PBE+D3(BJ) predicts that a neutral Te-on-Cd antisite in a sheet of PbCdTe2 (36-atom cell, from the pure elements) (remark: doubtful: it includes the strain energy of another functional's geometry) has a formation energy of 1.14 eV.

DFT (PBEsol) gives a neutral Li interstitial in In2GaSb3 [P3m1] (24-atom cell, from the pure elements) a formation energy of -0.32 eV.

PBE+D3(BJ) predicts that neutral antisite As on the Te sublattice (As_{Te}) (site 3 of 3) in As2Te3 [C2/m] (30-atom supercell, Te-rich conditions) (remark: doubtful) has a formation energy of 0.69 eV.

DFT (PBE) predicts that the neutral O vacancy (V_{O}) (site 3 of 3) in ordered Zr0.25Ti0.75O2 [C222] (36-atom supercell, elemental reference states) has a formation energy of 5.10 eV.

rSCAN predicts that a neutral Al interstitial (Al_{i}) in Ga2AlSb3 [P3m1] (24-atom supercell, elemental reference states) (remark: doubtful: it includes the strain energy of another functional's geometry) has a formation energy of 1.65 eV.

DFT (PBE) gives a neutral O interstitial (O_{i}) in LiAg3O2 [Ibam] (24-atom supercell, elemental reference states) a formation energy of 1.25 eV.

DFT (PBEsol) predicts that neutral antisite Se on the Bi sublattice (Se_{Bi}) in Bi2O2Se [I4/mmm] (25-atom supercell, elemental reference states) has a formation energy of 2.97 eV.

DFT-LDA predicts that the neutral N vacancy (V_{N}) (site 5 of 8) in ordered Ge0.5Si2.5N4 [Pm] (28-atom supercell, elemental reference states) (remark: doubtful: it includes the strain energy of another functional's geometry) has a formation energy of 5.21 eV.